{"compound": "InSbSeTe₂", "system": "2D sheet, isotropic in-plane strain of -1%", "method": "HSEsol", "remark": "doubtful", "ionization energy [eV]": 5.83}
{"compound": "ordered ZrSe₁.₅Te₀.₅", "system": "2D sheet", "method": "GGA-PBEsol", "ionization energy [eV]": 5.74}
{"compound": "ordered TiS₁.₅Se₀.₅", "system": "2D sheet, with the lattice vectors of Hf₂S₃Se", "method": "r²SCAN", "remark": "doubtful: the cells may differ in a second way, such as a distortion that only some of them made, so their differences needn't come from the stated change", "ionization energy [eV]": 6.41}
{"compound": "NbOBrI", "system": "2D sheet, isotropic in-plane strain of +1.5%", "method": "SCAN", "ionization energy [eV]": 5.57}
{"compound": "indium(II) sulfide (InS)", "system": "2D sheet, isotropic in-plane strain of +0.8%", "method": "revTPSS", "ionization energy [eV]": 6.46}
{"compound": "SnGeTe2", "system": "sheet", "method": "LDA", "remark": "doubtful", "ionization energy [eV]": 4.09}
{"compound": "moly disulfide (MoS₂)", "system": "2D sheet", "method": "GGA-PBEsol", "ionization energy [eV]": 6.03}
{"compound": "ordered HfSe₀.₂₅S₁.₇₅", "system": "2D sheet", "method": "rVV10", "ionization energy [eV]": 6.37}